First-principles data

SbSBr [Pnma] | HSE06+D3 | formation enthalpy: -0.49 eV/atom